DFT results

Task: estimate the DFT-PBEsol result for Ti5Te4 (I4/m).
Answer: electronic density of states near the Fermi level (within about 0.4 eV) 0.818 states/eV per atom

Task: estimate the DFT-PBEsol result for Pb substituting for Sn in A15 Mo3Sn (Pm-3n) (1 in 8).
Answer: electronic density of states near the Fermi level (within about 0.4 eV) 0.582 states/eV per atom